1. Al1 In1 N3 Sc1 (space group Imm2): SevenNet-l3i5+D3(BJ) (machine-learned potential) lowest ω_opt(Γ) (< 0 if imaginary) -68.56 cm⁻¹